With GGA-PBEsol, we obtain for a (010)-oriented surface of orthorhombic Ir2Ti (space group Cmmm, no. 65) (11.8 Å thick film) a surface energy per unit area of 3.22 J m⁻².
Calculations on the (100) surface of KNa2CrO4 (space group I-42m) (11.5 Å film) with r2SCAN+rVV10 (remark: doubtful: it includes the strain energy of another functional's geometry) yield a surface energy per unit area of 0.58 J m⁻².
With SG4, we obtain for Ag substituting for Mo (site 2 of 3) in Nb2W2Mo3C7 (space group P3m1) (11.1% Ag) an electronic DOS in a window of about ±0.4 eV centered on the Fermi energy of 0.381 states/eV per atom.
With r2SCAN+D3(BJ), we obtain for monoclinic Ga3TeSeS (space group Cm, no. 8) a theoretical lowest direct bandgap of 1.336 eV.
Calculations on S-site As (6-fold site) in orthorhombic Mg2RaS3 (space group Immm, no. 71) (site fraction 1/27) with r²SCAN yield an a-axis length of 4.219 Å, a b-axis length of 5.253 Å, a unit-cell parameter c of 13.03 Å, an average distance from the dopant site to its 2 nearest neighbors of 2.572 Å and a change in cell volume per atom of 0.637 %.
With WC, we obtain for a (110)-oriented surface of tetragonal AuNiPt4 (space group P4/mmm, no. 123) (7.8 Å thick film) an electronic DOS in a window of about ±0.2 eV centered on the Fermi energy of 1.434 states/eV per atom, a near-EF spin polarization of -28.58 % and a maximum local spin moment of 0.831 μ_B.
Calculations on tetragonal Ga2ZnSiAs4 (space group I-42m, no. 121) with HSE yield a theoretical band gap Eg of 1.61 eV.
Calculations on Zn substituting for Ti in TiCu2Al (space group Fm-3m) (1 in 8) with r²SCAN yield an electronic DOS in a window of about ±0.4 eV centered on the Fermi energy of 0.385 states/eV per atom.
With WC, we obtain for a (10-11)-oriented film of In4AuNi2 (thickness t ≈ 7 Å (ordered-cell indices), Bi substitution at the outermost In sites) a theoretical band gap Eg of 0.00 eV.
Calculations on monoclinic Au6CsFrSe4 (space group C2/m, no. 12) with GAM yield a harmonic average of the effective mass of holes over crystal directions of 1.061 m_0 and an energy of mixing ΔE_mix (reference states: FrAu3Se2 and CsAu3Se2, both in space group P-3m1) of 0.070 meV per atom.
Calculations on cubic yttrium iridate (space group Fd-3m, no. 227) with HISS yield an electronic DOS in a window of about ±0.4 eV centered on the Fermi energy of 0.196 states/eV per atom.
With r²SCAN, we obtain for In5Ga2Te5Se2 (space group P1) an electronic DOS in a window of about ±0.4 eV centered on the Fermi energy of 0.383 states/eV per atom.
Calculations on a (100)-oriented film of Au7Pd5 (~13 Å thick ({10-12} of the parent hexagonal lattice), outermost Au replaced by Ni) with HSE yield an electronic DOS in a window of about ±0.2 eV centered on the Fermi energy of 0.303 states/eV per atom, a near-EF spin polarization of -5.94 % and a maximum local spin moment of 1.037 μ_B.
Calculations on a (010)-oriented surface of monoclinic BiSO3F (space group P21/m, no. 11) (14.2 Å thick film) with DFT-LDA yield an EA of 3.56 eV.
With r²SCAN, we obtain for a neutral missing Ga atom (4-fold site) in hexagonal Ga5Ba3 (space group P63/mmc, no. 194) (32-atom simulation cell, Ga-rich chemical potentials) a ΔEf of 1.61 eV.
With HSE03, we obtain for Ca-site Mg in hexagonal Cu4NiCa (space group P-6m2, no. 187) (16.7% Mg-doped) (remark: doubtful: the k-mesh, or the interpolation on it, may be too coarse) an electronic DOS in a window of about ±0.4 eV centered on the Fermi energy of 0.273 states/eV per atom.